Formula, Symmetry, Method, Result
SnClF, Pnma, r2SCAN+rVV10, single-crystal elastic constant C11 38.9 GPa; single-crystal elastic constant C12 14.4 GPa; single-crystal elastic constant C13 10.7 GPa; single-crystal elastic constant C22 67.6 GPa; single-crystal elastic constant C23 9.5 GPa; single-crystal elastic constant C33 24.9 GPa
Hf5Ge4, P6_3/mcm, r²SCAN, mean Bader atomic volume of hafnium 15.3 Å3; mean Bader atomic volume of germanium 22.2 Å3
YMg11, I4_1/amd, r²SCAN, number of 4d electrons per yttrium atom in filled states 2.6; barycentre of the filled part of the Y 4d band referenced to the Fermi energy -1.17 eV
La4CoBi, C2/c, r²SCAN, reflectivity for light of wavelength 450 nm 49 %; reflectivity for light of wavelength 550 nm 49 %; reflectivity for light of wavelength 633 nm 52 %; reflectivity for light of wavelength 650 nm 52 %